{"compound": "bare Ru(0001)", "system": "C atom (bonded to 2 H and 2 C, and to Ru of the surface) of intact adsorbed 3-hexyne, coverage 0.99 per nm²", "method": "RPBE ΔSCF on r²SCAN+rVV10 geometries", "remark": "its lab check passed, but had no case like this", "C 1s binding energy (referenced to the Fermi level, calibrated to one measured line) [eV]": 284.83}
{"compound": "gaseous triethylarsine (AsEt3)", "system": "C atom (bonded to 3 H and C; one of 3 alike), free molecule", "method": "RPBE ΔSCF on r²SCAN+rVV10 geometries", "remark": "its lab check passed, but lacked some of these elements", "vacuum-referenced C 1s core-level binding energy calibrated against one experimental peak [eV]": 290.41, "C 1s XPS peak shift in binding energy, referenced to C with 4 bonded H neighbours in CH₄ vapour [eV]": -0.43}
{"compound": "Ir(111)-(2×2) with 0.25 ML of O in fcc sites", "system": "C atom (in C10H10Co2O4; bonded to O and Co, and to Ir of the surface) of reacted dicobalt hexacarbonyl tert-butylacetylene (split into C10H10Co2O4 (on Ir), CO (on Ir and O) and CO2 (with O from the slab, with no bond to the surface)), adsorbed at an areal density of 0.98/nm²", "method": "PBEsol ΔSCF on r²SCAN+rVV10 geometries", "remark": "its lab check passed, but had no case like this; other products may be lower", "C 1s binding energy (referenced to the Fermi level, calibrated to one measured line) [eV]": 285.74}
{"compound": "bare amorphous InGaZnO4", "system": "C atom (bonded to 3 H and C; 2.1 Å above the adsorbate-free surface's top heavy atom) of intact adsorbed InEt3, coverage 0.86 per nm²", "method": "PBEsol ΔSCF on r²SCAN+rVV10 geometries", "remark": "its lab check passed, but had no case like this; one small patch, and a learned potential made the glass; at best metastable, as a reacted form is lower", "C 1s core-level binding energy (CLBE, from the surface's pre-adsorption vacuum level, aligned to one measured peak) [eV]": 290.02}
{"compound": "pristine molybdenum (110) substrate", "system": "C atom (in C12H11Mo; bonded to H and 2 C, and to Mo of the surface) of reacted Mo(C6H6)2 (split into C12H11Mo (on Mo) and H (on Mo)), adsorbed at an areal density of 0.89/nm²", "method": "RPBE ΔSCF on r²SCAN+rVV10 geometries", "remark": "its lab check passed, but had no case like this; other products may be lower", "C 1s binding energy (referenced to the Fermi level, calibrated to one measured line) [eV]": 284.06}
{"compound": "pristine α-Al₂O₃(0001)", "system": "C atom (in CH3; bonded to 3 H, and to Al of the surface) of reacted AlMe2(OiPr) (split into C4H10AlO (on Al and O) and CH3 (on Al)), adsorbed at an areal density of 0.73/nm²", "method": "r²SCAN ΔSCF on r²SCAN+rVV10 geometries", "remark": "its lab check passed, but had no case like this; other products may be lower", "C 1s core-level binding energy (CLBE, from the surface's pre-adsorption vacuum level, aligned to one measured peak) [eV]": 288.85}
{"compound": "amorphous HfO2 with 6.7 OH per nm²", "system": "C atom (bonded to 2 H and 2 C; 0.3 Å above the adsorbate-free surface's top heavy atom) of intact adsorbed BuSH, coverage 0.84 per nm²", "method": "HSE06 ΔSCF on r²SCAN+rVV10 geometries", "remark": "its lab check passed, but had no case like this; one small patch, and a learned potential made the glass", "C 1s core-level binding energy (CLBE, from the surface's pre-adsorption vacuum level, aligned to one measured peak) [eV]": 289.77}
{"compound": "bare NiAl(110)", "system": "C atom (bonded to H and 2 C, and to Ni of the surface; one of 4 alike) of intact adsorbed CpH, coverage 1.08 per nm²", "method": "RPBE ΔSCF on r²SCAN+rVV10 geometries", "remark": "its lab check passed, but had no case like this", "C 1s binding energy (referenced to the Fermi level, calibrated to one measured line) [eV]": 284.23}
{"compound": "pristine tungsten (110) substrate", "system": "C atom (bonded to 2 H and 2 C; C-C 1.52 to 1.53 Å) of intact adsorbed HexSH, adsorbed at an areal density of 0.88/nm²", "method": "RPBE ΔSCF on r²SCAN+rVV10 geometries", "remark": "its lab check passed, but had no case like this; at best metastable, as a reacted form is lower; the hole is probably overscreened in this small cell; a charge-transfer final state, so the main line may lie higher", "C 1s binding energy (referenced to the Fermi level, calibrated to one measured line) [eV]": 285.54}
{"compound": "pristine copper (111) substrate", "system": "C atom (bonded to 3 H and Al; one of 2 alike) of intact adsorbed AlMe2F, adsorbed at an areal density of 1.14/nm²", "method": "RPBE ΔSCF on r²SCAN+rVV10 geometries", "remark": "its lab check passed, but had no case like this", "C 1s binding energy (referenced to the Fermi level, calibrated to one measured line) [eV]": 282.88}
{"compound": "(101) surface of α-cristobalite SiO₂ with a single-silanol density of 4.9 nm⁻²", "system": "C atom (bonded to 3 H and Al; C-Al 1.96 Å) of intact adsorbed AlMe2Cl, adsorbed at an areal density of 0.61/nm²", "method": "HSE06 ΔSCF on r²SCAN+rVV10 geometries", "remark": "its lab check passed, but had no case like this", "C 1s core-level binding energy (CLBE, from the surface's pre-adsorption vacuum level, aligned to one measured peak) [eV]": 289.03}
{"compound": "bare NiSi(010), in the setting Pnma, whose b is the shortest axis", "system": "C atom (in CO; bonded to O, and to Ni of the surface) of reacted Ni(CO)4 (split into C3NiO3 (on Ni and Si) and CO (on Ni)), coverage 0.89 per nm²", "method": "PBEsol ΔSCF on r²SCAN+rVV10 geometries", "remark": "its lab check passed, but had no case like this; the thin slab distorts; the surface is metastable, as it has a lower form; other products may be lower", "C 1s binding energy (referenced to the Fermi level, calibrated to one measured line) [eV]": 286.25}
{"compound": "Si(100)-p(2×2) (clean, buckled dimers)", "system": "C atom (bonded to 2 C and O) of intact adsorbed acetylacetone (enol), adsorbed at an areal density of 0.85/nm²", "method": "PBEsol ΔSCF on r²SCAN+rVV10 geometries", "remark": "at best metastable, as a reacted form is lower; less sure, as electrons probably drifted into a level that the hole pulls down", "C 1s core-level binding energy (CLBE, from the surface's pre-adsorption vacuum level, aligned to one measured peak) [eV]": 291.03}
{"compound": "clean (100) surface of TiN", "system": "C atom (bonded to 3 H and N; one of 2 alike) of intact adsorbed HNMe2, adsorbed at an areal density of 0.86/nm²", "method": "PBEsol ΔSCF on r²SCAN+rVV10 geometries", "remark": "its lab check passed, but had no case like this; the hole is probably overscreened in this small cell", "C 1s binding energy (referenced to the Fermi level, calibrated to one measured line) [eV]": 286.97}
{"compound": "gaseous bis(diethylamino)silane (SiH2(NEt2)2)", "system": "C atom (bonded to 3 H and C; one of 4 alike), free molecule", "method": "r²SCAN ΔSCF on r²SCAN+rVV10 geometries", "vacuum-referenced C 1s core-level binding energy calibrated against one experimental peak [eV]": 290.20, "C 1s XPS peak shift in binding energy, referenced to C with 4 bonded H neighbours in CH₄ vapour [eV]": -0.64, "initial-state term of ΔE_B(C 1s) relative to C attached to 4 H in CH₄ gas [eV]": 0.16, "screening term in ΔE_B(C 1s) relative to C bound to 4 H in CH₄(g) [eV]": -0.80}
{"compound": "clean (110) surface of RuAl", "system": "C atom (bonded to 3 H and B, and to Ru of the surface; one of 2 alike) of intact adsorbed BMe3, adsorbed at an areal density of 1.00/nm²", "method": "PBEsol ΔSCF on r²SCAN+rVV10 geometries", "remark": "its lab check passed, but had no case like this", "C 1s binding energy (referenced to the Fermi level, calibrated to one measured line) [eV]": 283.73}
{"compound": "gaseous tetrakis(dimethylamido)titanium (Ti(NMe2)4)", "system": "C atom (bonded to 3 H and N; one of 8 alike), free molecule", "method": "RPBE ΔSCF on r²SCAN+rVV10 geometries", "vacuum-referenced C 1s core-level binding energy calibrated against one experimental peak [eV]": 290.70, "C 1s XPS peak shift in binding energy, referenced to C with 4 bonded H neighbours in CH₄ vapour [eV]": -0.14}
{"compound": "gaseous tetramethoxotitanium (Ti(OMe)4)", "system": "C atom (bonded to 3 H and O; one of 4 alike), isolated molecule", "method": "PBEsol ΔSCF on r²SCAN+rVV10 geometries", "vacuum-referenced C 1s core-level binding energy calibrated against one experimental peak [eV]": 291.89, "C 1s XPS peak shift in binding energy, referenced to C with 4 bonded H neighbours in CH₄ vapour [eV]": 1.05}
{"compound": "bare CoSi2(111), ending in a Si-Co-Si trilayer", "system": "C atom (bonded to H and 2 O) of intact adsorbed HCOOH, coverage 0.91 per nm²", "method": "r²SCAN ΔSCF on r²SCAN+rVV10 geometries", "remark": "its lab check passed, but had no case like this; at best metastable, as a reacted form is lower", "C 1s binding energy (referenced to the Fermi level, calibrated to one measured line) [eV]": 287.47}
{"compound": "gaseous trimethoxy(propyl)silane (Si(nPr)(OMe)3)", "system": "C atom (bonded to 2 H and 2 C), isolated molecule", "method": "HSE06 ΔSCF on r²SCAN+rVV10 geometries", "vacuum-referenced C 1s core-level binding energy calibrated against one experimental peak [eV]": 290.60, "C 1s XPS peak shift in binding energy, referenced to C with 4 bonded H neighbours in CH₄ vapour [eV]": -0.24}
{"compound": "bare Pd(111)", "system": "C atom (in C2H6N; bonded to 3 H and N; one of 2 alike) of the adsorbed product of the step SiMe3(NMe2) → SiMe3* + NMe2*, coverage 0.95 per nm²", "method": "RPBE ΔSCF on r²SCAN+rVV10 geometries", "remark": "its lab check passed, but had no case like this; the product may have lower forms", "C 1s binding energy (referenced to the Fermi level, calibrated to one measured line) [eV]": 284.86}
{"compound": "β-Si3N4(0001) with 6.0 NH2 and 6.0 NH per nm²", "system": "C atom (bonded to 2 H, C and Al; one of 3 alike) of intact adsorbed AlEt3, coverage 0.67 per nm²", "method": "PBEsol ΔSCF on r²SCAN+rVV10 geometries", "remark": "its lab check passed, but had no case like this", "C 1s core-level binding energy (CLBE, from the surface's pre-adsorption vacuum level, aligned to one measured peak) [eV]": 287.10}
{"compound": "distorted, bare (100) slab of cubic TaN", "system": "C atom (in C3H5O2; bonded to 2 H and 2 C) of reacted EtCOOH (split into C3H5O2 (on Ta) and H (on Ta)), adsorbed at an areal density of 0.65/nm²", "method": "PBEsol ΔSCF on r²SCAN+rVV10 geometries", "remark": "its lab check passed, but had no case like this; the thin slab distorts; the surface is metastable, as it has a lower form; the slab is probably too thin, so it may be 0.4 eV off; other products may be lower; the hole is probably overscreened in this small cell", "C 1s binding energy (referenced to the Fermi level, calibrated to one measured line) [eV]": 286.26}
{"compound": "gaseous bis(1-dimethylamino-2-methyl-2-propoxo)nickel (Ni(dmamp)2)", "system": "C atom (bonded to 2 H, N and C; one of 2 alike), free molecule", "method": "r²SCAN ΔSCF on r²SCAN+rVV10 geometries", "remark": "its lab check passed, but lacked some of these elements", "vacuum-referenced C 1s core-level binding energy calibrated against one experimental peak [eV]": 290.72, "C 1s XPS peak shift in binding energy, referenced to C with 4 bonded H neighbours in CH₄ vapour [eV]": -0.12, "initial-state term of ΔE_B(C 1s) relative to C attached to 4 H in CH₄ gas [eV]": 1.18, "screening term in ΔE_B(C 1s) relative to C bound to 4 H in CH₄(g) [eV]": -1.30}
{"compound": "bare Al(111)", "system": "C atom (in C2H6N; bonded to 3 H and N; one of 2 alike) of the adsorbed product of the step SiMe3(NMe2) → SiMe3* + NMe2*, coverage 0.91 per nm²", "method": "RPBE ΔSCF on r²SCAN+rVV10 geometries", "remark": "its lab check passed, but had no case like this; the product may have lower forms", "C 1s binding energy (referenced to the Fermi level, calibrated to one measured line) [eV]": 285.29}
{"compound": "bare Co(0001)", "system": "C atom (bonded to 2 H, O and C) of intact adsorbed EtOH, coverage 1.19 per nm²", "method": "r²SCAN ΔSCF on r²SCAN+rVV10 geometries", "C 1s binding energy (referenced to the Fermi level, calibrated to one measured line) [eV]": 286.59}
{"compound": "gaseous ethylmethylamine (HNEtMe)", "system": "C atom (bonded to 3 H and C), free molecule", "method": "PBEsol ΔSCF on r²SCAN+rVV10 geometries", "vacuum-referenced C 1s core-level binding energy calibrated against one experimental peak [eV]": 290.62, "C 1s XPS peak shift in binding energy, referenced to C with 4 bonded H neighbours in CH₄ vapour [eV]": -0.22}
{"compound": "gaseous dimethylamine (HNMe2)", "system": "C atom (bonded to 3 H and N; one of 2 alike), free molecule", "method": "r²SCAN ΔSCF on r²SCAN+rVV10 geometries", "vacuum-referenced C 1s core-level binding energy calibrated against one experimental peak [eV]": 291.40, "C 1s XPS peak shift in binding energy, referenced to C with 4 bonded H neighbours in CH₄ vapour [eV]": 0.56, "initial-state term of ΔE_B(C 1s) relative to C attached to 4 H in CH₄ gas [eV]": 0.93, "screening term in ΔE_B(C 1s) relative to C bound to 4 H in CH₄(g) [eV]": -0.37}
{"compound": "gaseous propionic acid (EtCOOH)", "system": "C atom (bonded to 2 H and 2 C), free molecule", "method": "RPBE ΔSCF on r²SCAN+rVV10 geometries", "vacuum-referenced C 1s core-level binding energy calibrated against one experimental peak [eV]": 291.35, "C 1s XPS peak shift in binding energy, referenced to C with 4 bonded H neighbours in CH₄ vapour [eV]": 0.50}
{"compound": "nitrided SiO2 on 4H-SiC(11-20)", "system": "mean line of the regular C atoms inside the 4H-SiC in a stack", "method": "HSE06 ΔSCF", "remark": "one small model of the interface", "C 1s binding energy relative to the 4H-SiC valence band maximum, calibrated to one measured line [eV]": 281.51}